DFT results

## Si$_2$PN$_3$ in P2$_1$, No. 4, constrained to the Ge$_2$PN$_3$ lattice
revTPSS results
electron effective mass: 0.65 electron masses

## CaZrTi$_2$O$_7$ in C2, No. 5
revTPSS results
calculated smallest direct gap: 3.752 eV

## Mg$_2$Sn$_2$HgTe$_5$ in P1, No. 1, constrained to the Cd$_2$Sn$_2$HgTe$_5$ lattice
r²SCAN results
density of states within about 0.2 eV of the Fermi level: 0.271 states/eV per atom

## Sc2LiAgS4 in Ima2, on the lattice of Sc2LiAgSe4
PBEsol results
remark: doubtful
electron effective mass: 1.16 electron masses

## In$_6$GaN$_6$Sb in R3m, No. 160
PBEsol results
volume: 17 Å³ per atom

## HgCd$_7$S$_6$Se$_2$ in P3m1, No. 156
SCAN results
calculated smallest direct gap: 0.840 eV

## NbMnRuGa in F-43m
MACE-MPA-0 (machine-learned potential) results
longitudinal speed of sound in a polycrystal: 6.246 km/s
transverse speed of sound in a polycrystal: 3.410 km/s
elastic Debye temperature: 464.2 K

## InGa$_2$N$_2$Sb in P3m1, No. 156
rev-vdW-DF2 results
formation energy: 0.0 eV per atom

## Hf$_6$CN$_5$ in C2/m, No. 12, [010] axis strained uniaxially by -2.4%
PBEsol results
lattice constant a: 13.95 Å
lattice constant b: 3.113 Å
lattice constant c: 6.444 Å
density: 14.07 g/cm³
mean distance to the nearest neighbour: 2.232 Å
shortest distance from Hf to its first shell of neighbours: 2.227 Å

## Ag$_3$PO$_4$ (silver orthophosphate) in P$\bar{4}$3m, No. 215
RPA@r2SCAN results
formation energy: -1.2 eV per atom
expt.: Ag3PO4 (P-43n): formation enthalpy -988.31 kJ/mol

## Hf$_2$MnCo$_3$ in P6$_3$/mmc, No. 194
PET-OMat-S (machine-learned potential) results
remark: not the ground state
formation energy: -0.4 eV per atom

## HgScAu in P$\bar{6}$2m, No. 189
r²SCAN results
density of states within about 0.2 eV of the Fermi level: 0.667 states/eV per atom